Compound; System; Functional; Remark; Ground-state intrinsic atomic orbital (IAO) charge on the hafnium atom [e]
orthorhombic Hf0.5Zr0.5O2(100) on amorphous SiO2; "Hf atom (bonded to 6 O at 1.92 to 2.71 Å and 1 Si at 2.60 Å; 2.2 Å from the defect's centre; 1.2 Å into the orthorhombic Hf0.5Zr0.5O2 from the interface) at an O vacancy (charge -2; 0.4 Å into the orthorhombic Hf0.5Zr0.5O2 from the interface) in a stack"; HSE06; "one small model of the interface; the alloy is an ordered stand-in"; 1.28
amorphous HfO2 on amorphous Al2O3; "Hf atom (bonded to 6 O at 2.10 to 2.57 Å; 1.9 Å from the defect's centre; 3.8 Å into the amorphous HfO2 from the interface) at an O vacancy (charge -2; spin moment 2 μB; 5.1 Å into the amorphous HfO2 from the interface) in a stack"; HSE06; "one small model of the interface; includes a wider rearrangement of the stack"; 1.11